We ran r2SCAN+U on the (101) surface of FeIn3Ti2O10 in P21 (ending in O over O and TiO2) and found that its μ_loc (topmost Fe atoms) is 3.79 Bohr magnetons.
We ran r2SCAN+U on the (10-14) face of calcite-type vanadium(III) borate (terminated by O over VBO) and found that its μ_loc (topmost V atoms) is 1.52 Bohr magnetons.
When the (001) face of monoclinic Ba2VS4 in No. 11 (terminated by Ba over S) is calculated with r2SCAN+rVV10, the μ_loc (topmost V atoms) is 0.67 Bohr magnetons.
We ran r²SCAN on the (-322) surface of Mn2CrO5 in P-1 (ending in Mn2CrO5 over Mn2CrO5) and found that its μ_loc (topmost Mn atoms) is 3.11 Bohr magnetons.
We ran r2SCAN+U on the (001) face of trirutile-type nickel(II) antimonate (terminated by a half-occupied layer of NiO2 over SbO2) and found that its μ_loc (topmost Ni atoms) is 1.58 Bohr magnetons.
We ran r²SCAN on the (001) face of orthorhombic Fe5Ga2B2 in No. 64 (terminated by 2 Fe over B) and found that its μ_loc (topmost Fe atoms) is 2.47 Bohr magnetons.
We ran r²SCAN on the (110) face of L21 Co2HfAl (terminated by Co2HfAl over Co2HfAl) and found that its μ_loc (topmost Co atoms) is 1.35 Bohr magnetons.
We ran r²SCAN on the (100) face of monoclinic Ba3Er2Cu2PtO10 in No. 12 (terminated by ErO2 over O) (remark: 4f moments left out) and found that its μ_loc (topmost Cu atoms) is 0.58 Bohr magnetons.
When the (001) face of monoclinic NiAsO2 in No. 13 (terminated by O over NiAs) is calculated with r²SCAN, the μ_loc (topmost Ni atoms) is 1.57 Bohr magnetons.
When the (111) face of monoclinic AlVW2O8 in No. 13 (terminated by 2 O over 2 O and 2 O) is calculated with r2SCAN+U, the μ_loc (topmost V atoms) is 1.56 Bohr magnetons and the μ_loc (topmost W atoms) is 0.38 Bohr magnetons.
We ran r²SCAN on the (210) face of orthorhombic gadolinium disilicate in No. 62 (terminated by O over O) and found that its μ_loc (topmost Gd atoms) is 6.81 Bohr magnetons.
When the (111) face of L21 Co2VGa (terminated by a half-occupied layer of Ga over Co) is calculated with r²SCAN, the μ_loc (topmost Co atoms) is 1.46 Bohr magnetons.
When the (001) face of tetragonal CsMnF4 in No. 85 (terminated by a half-occupied layer of Cs over Cs) is calculated with r2SCAN+U, the μ_loc (topmost Mn atoms) is 3.29 Bohr magnetons.
When the (110) face of cubic GdBe13 in No. 226 (terminated by Be over 2 Be) is calculated with r²SCAN, the μ_loc (topmost Gd atoms) is 7.08 Bohr magnetons.
When the (201) face of tetragonal Ce2Pt2In in No. 127 (terminated by Pt over Ce) is calculated with r²SCAN, the μ_loc (topmost Ce atoms) is 0.99 Bohr magnetons.
We ran r²SCAN on the (10-10) surface of Nd3BeCrS7 in P63 (ending in Nd over S, S and BeS) (remark: 4f moments left out) and found that its μ_loc (topmost Cr atoms) is 2.65 Bohr magnetons.